Q: What does PBEsol on r2SCAN+rVV10 geometries give for a shorted capacitor of polar (Pca21) Hf0.5Zr0.5O2 (111) between Ir(111) electrodes (6 cation planes thick, ordered alloy, fcc Ir strained to fit the film, abrupt single-domain model, polarization counted from cubic fluorite, with 1/2 F added for each outermost cation at its top interface, polarized toward the top interface) (remark: not checked against measurements)?
A: The internal electric field along the film normal (positive along the polarization) is 1.7 MV/cm.

Task: estimate the RPBE on r2SCAN+rVV10 geometries result for a short-circuited thin-film capacitor of (001)-oriented P4mm PbZr₀.₅Ti₀.₅O₃ contacted by the LaO planes of two LaNiO₃(001) electrodes (17 cation layers thick, (Zr,Ti)O₂-terminated, ordered alloy, cubic perovskite LaNiO₃ electrodes strained to the film, abrupt single-domain model) (remark: not checked against measurements; the electrode is strained by up to 5.1%; sensitive to spin; carriers spilled into the film in r2SCAN+rVV10, so barriers and fields reflect a pinned band edge, not the interface).
Answer: internal electric field along the film normal (positive along the polarization) -5.1 MV/cm

Q: What does RPBE on r2SCAN+rVV10 geometries give for an MFM capacitor at V = 0 (film: Pca21 ZrO₂ (001), both electrodes: TiN (111) with Ti termination) (8 cation planes thick, rock-salt TiN strained to fit the film, abrupt single-domain model, polarization counted from cubic fluorite, with 1/2 N added for each outermost cation at its top interface, polarized toward the top interface) (remark: not checked against measurements)?
A: The internal electric field along the film normal (positive along the polarization) is -2.1 MV/cm.

Task: estimate the LDA on r2SCAN+rVV10 geometries result for an MFM capacitor at V = 0 (film: Pca21 HfO₂ (001), both electrodes: WN (0001) with N termination) (single-domain slab with 8 cation planes, WN in the NiAs structure strained to fit it, atomically abrupt interfaces, polarization measured from the cubic fluorite structure) (remark: not checked against measurements; the electrode is strained by up to 6.7%; an electrode reconstructed).
Answer: internal electric field along the film normal (positive along the polarization) 17.2 MV/cm

Task: estimate the r2SCAN+rVV10 result for a shorted capacitor of wurtzite Al0.67Sc0.33N (0001) between Ti-ended TiN(111) electrodes (8 cation planes thick, ordered alloy with zigzag chains of the rarer cation, rock-salt TiN strained to fit the film, single domain, with Si in place of all the outermost cations at its top interface, polarized away from the top interface) (remark: not checked against measurements; the electrode is strained by up to 5.6%; an interface reacted; carriers spilled into the film in r2SCAN+rVV10, so barriers and fields reflect a pinned band edge, not the interface).
Answer: internal electric field along the film normal (positive along the polarization) 13.5 MV/cm

Task: estimate the TASK on r2SCAN+rVV10 geometries result for an MFM capacitor at V = 0 (film: Pca21 Hf₀.₅Zr₀.₅O₂ (001), both electrodes: TiN (111) with Ti termination) (8 cation planes thick, ordered alloy, rock-salt TiN strained to fit the film, abrupt single-domain model, polarization counted from cubic fluorite, with W in place of all the outermost cations and 1 O added for each outermost cation at its top interface, polarized away from the top interface) (remark: not checked against measurements; the film became distorted at an interface).
Answer: internal electric field along the film normal (positive along the polarization) -11.7 MV/cm

Q: What does LDA on r2SCAN+rVV10 geometries give for a polar orthorhombic Hf₀.₅Zr₀.₅O₂(111) thin film (space group Pca2_1) with platinum (111) top and bottom electrodes shorted together (6 cation planes thick, ordered alloy, fcc Pt strained to fit the film, abrupt single-domain model, polarization counted from cubic fluorite, with 1/2 O removed and 1/2 N added for each outermost cation at its top interface, polarized away from the top interface) (remark: not checked against measurements)?
A: The internal electric field along the film normal (positive along the polarization) is 1.5 MV/cm.

Task: estimate the PBEsol on r2SCAN+rVV10 geometries result for a short-circuited metal-insulator-metal stack (metal: Pt(111), insulator: wurtzite Al₀.₆₇Sc₀.₃₃N(0001)) (8 cation monolayers, zigzag cation ordering, fcc Pt electrodes strained to the film's in-plane lattice, abrupt single-domain, every outermost cation at the top interface swapped for Sc, P pointing from the top interface toward the bottom one) (remark: not checked against measurements).
Answer: internal electric field along the film normal (positive along the polarization) -0.9 MV/cm

Q: What does PBEsol on r2SCAN+rVV10 geometries give for a short-circuited metal-insulator-metal stack (metal: Mo(110), insulator: wurtzite Al₀.₆₇Sc₀.₃₃N(0001)) (8 cation planes thick, ordered alloy with zigzag chains of the rarer cation, bcc Mo strained to fit the film, abrupt single-domain model, with Pt in place of the metal of the electrode's first plane at its top interface, polarized toward the top interface) (remark: not checked against measurements; an electrode reconstructed)?
A: The internal electric field along the film normal (positive along the polarization) is 3.1 MV/cm.

Task: estimate the TASK on r2SCAN+rVV10 geometries result for a T-phase (P4mm) BaTiO₃ (001) layer between two grounded Al (001) contacts (16 cation planes thick, ending in TiO2 below and BaO above, fcc Al strained to fit the film, started as one domain, polarized away from the top interface) (remark: not checked against measurements; an electrode reconstructed; carriers spilled into the film in r2SCAN+rVV10, so barriers and fields reflect a pinned band edge, not the interface).
Answer: internal electric field along the film normal (positive along the polarization) 0.9 MV/cm

Q: What does LDA on r2SCAN+rVV10 geometries give for a shorted capacitor of tetragonal (P4mm) KNbO3 (001) between Pt(001) electrodes (16 cation planes thick, ending in NbO2 below and KO above, fcc Pt strained to fit the film, abrupt single-domain model, polarized toward the top interface) (remark: not checked against measurements; a band edge is near the Fermi level in r2SCAN+rVV10, so carriers may spill into the film)?
A: The internal electric field along the film normal (positive along the polarization) is -0.2 MV/cm.

Task: estimate the PBEsol on r2SCAN+rVV10 geometries result for a RuAl(110)/Pca2_1-Hf₀.₅Zr₀.₅O₂(001)/RuAl(110) heterostructure under short-circuit boundary conditions (8 cation planes thick, ordered alloy, CsCl-type RuAl strained to fit the film, abrupt single-domain model, polarization counted from cubic fluorite, with 1/2 O removed and 1/2 F added for each outermost cation at its top interface, polarized toward the top interface) (remark: not checked against measurements).
Answer: internal electric field along the film normal (positive along the polarization) 3.0 MV/cm

Task: estimate the r2SCAN+rVV10 result for a zero-bias MIM junction of FE Hf₀.₅Zr₀.₅O₂(001) (Pca2_1) with Mo(110) on both sides (8 cation planes thick, ordered alloy, bcc Mo strained to fit the film, abrupt single-domain model, polarization counted from cubic fluorite, with 1/6 O removed for each outermost cation at its top interface, polarized toward the top interface) (remark: not checked against measurements).
Answer: internal electric field along the film normal (positive along the polarization) 0.2 MV/cm

Task: estimate the r2SCAN+rVV10 result for a shorted capacitor of wurtzite Ga0.67Sc0.33N (0001) between Al-ended RuAl(001) electrodes (8 cation planes thick, ordered alloy with zigzag chains of the rarer cation, CsCl-type RuAl strained to fit the film, abrupt single-domain model) (remark: not checked against measurements).
Answer: internal electric field along the film normal (positive along the polarization) -1.2 MV/cm

Task: estimate the PBEsol on r2SCAN+rVV10 geometries result for a shorted capacitor of polar (Pca21) Hf0.5Zr0.5O2 (001) between ZrN(001) electrodes (8 cation planes thick, ordered alloy, rock-salt ZrN strained to fit the film, abrupt single-domain model, polarization counted from cubic fluorite) (remark: not checked against measurements).
Answer: internal electric field along the film normal (positive along the polarization) -0.3 MV/cm

Task: estimate the LDA on r2SCAN+rVV10 geometries result for a zero-bias MIM junction of FE HfO₂(001) (Pca2_1) with Mo(110) on both sides (8 cation planes thick, bcc Mo strained to fit the film, abrupt single-domain model, polarization counted from cubic fluorite, with 1/2 O added for each outermost cation at its top interface, polarized away from the top interface) (remark: not checked against measurements).
Answer: internal electric field along the film normal (positive along the polarization) 3.4 MV/cm